DFT results

tetragonal K5Sc3F14 (P4/mnc) was studied in DFT-r2SCAN, where its magnetic moment per atom equals 0.00 μ_B/atom.
Within DFT-r2SCAN, zinc-blende InAs (F-43m) is found to have a magnetic moment per atom of 0.00 μ_B/atom.
germanium was studied in DFT-r2SCAN, where its magnetic moment per atom equals 0.00 μ_B/atom.
monoclinic Sc6Te2Se (C2/m) was studied in DFT-r2SCAN, where its magnetic moment per atom equals 0.00 μ_B/atom.
tetragonal Ti4Ni4Ge7 (I4/mmm) was studied in DFT-PBEsol, where its magnetic moment per atom equals 0.00 μ_B/atom.
orthorhombic CsCoO2 (Cmce) was studied in DFT-r2SCAN, where its magnetic moment per atom equals 0.00 μ_B/atom.
Within r2SCANh, orthorhombic Ca3Co2O7 (Cmc21) is found to have a magnetic moment per atom of 0.00 μ_B/atom.
Within DFT-r2SCAN, monoclinic zinc tungsten oxide (P2/c) is found to have a magnetic moment per atom of 0.00 μ_B/atom.
Within DFT-r2SCAN, orthorhombic YNi5Zn7 (Imm2) is found to have a magnetic moment per atom of 0.00 μ_B/atom.
monoclinic Cu2MgSiSe2S2 (C2) was studied in r2SCAN+rVV10, where its magnetic moment per atom equals 0.00 μ_B/atom.
Within DFT-r2SCAN, tetragonal MnSn (P4/nmm) is found to have a magnetic moment per atom of 1.78 μ_B/atom.
Within DFT-r2SCAN, La2SnTe (C2/c) is found to have a magnetic moment per atom of 0.00 μ_B/atom.
triclinic AuSeO3 (P-1) was studied in vdW-DF3-opt2, where its magnetic moment per atom equals 0.00 μ_B/atom.
Within DFT-r2SCAN, cubic Sc2Co21B6 (Fm-3m) is found to have a magnetic moment per atom of 1.00 μ_B/atom.
Within DFT-r2SCAN, rhombohedral Mg4Rh3Au (R-3m) is found to have a magnetic moment per atom of 0.00 μ_B/atom.
hexagonal Hf3GeC2 (P63/mmc) was studied in DFT-r2SCAN, where its magnetic moment per atom equals 0.00 μ_B/atom.
Within DFT-HSE06, monoclinic Rb3BAs2 (C2/c) is found to have a magnetic moment per atom of 0.00 μ_B/atom.
Within DFT-PBEsol, NaPt6Ge4 (P-6m2) is found to have a magnetic moment per atom of 0.00 μ_B/atom.
Within r2SCAN+rVV10, monoclinic Tl2Hg3Te4 (C2/c) is found to have a magnetic moment per atom of 0.00 μ_B/atom.
orthorhombic Nb6Sn5 (Immm) was studied in DFT-r2SCAN, where its magnetic moment per atom equals 0.00 μ_B/atom.
Within r2SCAN+rVV10, trigonal Ba2HOI (P3m1) is found to have a magnetic moment per atom of 0.00 μ_B/atom.
monoclinic Mg2Cd2Te3Se (Cm) was studied in r2SCAN+rVV10, where its magnetic moment per atom equals 0.00 μ_B/atom.
Within DFT-r2SCAN, tetragonal Sr2CaTi3O9 (P4/mmm) is found to have a magnetic moment per atom of 0.00 μ_B/atom.
Within r2SCAN+rVV10, monoclinic SbS2 (P21) is found to have a magnetic moment per atom of 0.00 μ_B/atom.